* ordered Mg₀.₅Zn₀.₅F₂ in No. 109: DFT-LDA mixing energy relative to MgF₂ and ZnF₂ in the P42/mnm structure 7.044 meV atom⁻¹